Computed values

We ran hybrid DFT (HSE06) on HfZrNiSi3 (#38) and found that its bulk modulus B0 is 128 GPa.
When LuTaN2 (#194) is calculated with hybrid DFT (HSE06), the bulk modulus B0 is 279 GPa.
We ran PBEsol+U on gallium vanadate (GaVO4) (#216) and found that its bulk modulus B0 is 92 GPa.
When Zr4W (#87) is calculated with PET-OMat-S (machine-learned potential), the bulk modulus B0 is 88 GPa.
We ran DFT (PBEsol) on La4Rh4PbSi3 (I4mm) and found that its bulk modulus B0 is 71 GPa.
When NbNi5 (Cmmm) is calculated with DFT (PBEsol), the bulk modulus B0 is 230 GPa.
When MgScCu (#107) is calculated with optPBE-vdW, the bulk modulus B0 is 59 GPa.
We ran PET-OMAD-S (machine-learned potential) on BaSr4O5 (#12) and found that its bulk modulus B0 is 82 GPa.
We ran DFT (PBEsol) on Ga4BAs5 (I-4m2) and found that its bulk modulus B0 is 78 GPa.
We ran hybrid DFT (HSE06) on Cd2SnSiAs4 (I-42m) and found that its bulk modulus B0 is 61 GPa.
We ran PET-MAD-S 1.6 (machine-learned potential) on CaAuAl (#129) and found that its bulk modulus B0 is 61 GPa.
We ran DFT (PBEsol) on Al5As4Sb (Imm2) and found that its bulk modulus B0 is 68 GPa.
We ran DFT (PBEsol) on In5GaP5As (#156) and found that its bulk modulus B0 is 67 GPa.
We ran DFT (PBEsol) on Si2S3O (C2) and found that its bulk modulus B0 is 29 GPa.
When YScAl2N4 (#12) is calculated with PET-OMat-S+D3(BJ) (machine-learned potential), the bulk modulus B0 is 202 GPa.
When MgAu4Sn (#216) is calculated with DFT (PBEsol), the bulk modulus B0 is 117 GPa.